r2SCAN gives Na2TiCrS4 [P2/m] a mean distance from the S site to its first shell of neighbours of 2.590 Å. HSE06 gives Nb3Pd2 [I4/mmm, no. 139] (ε_biax = -3% in the (001) plane) a density of states within about 0.2 eV of the Fermi level of 0.563 states/eV per atom, an energy relative to the unstrained cell of 36.45 meV/atom and a mean in-plane stress, positive in tension of -12.96 GPa. r2SCAN predicts that HgTl2PbBr4 [C2/m, no. 12] (ε_biax = -1.5% in the (010) plane) has a longest distance from Tl to its first shell of neighbours of 3.499 Å and a strain normal to the (010) plane of 1.605 %. PBEsol+U gives ordered Mg0.5Zn0.5Se [R3m, no. 160] (-3.6% biaxial (0001) strain at constant perpendicular cell length) a calculated band gap of 2.1 eV.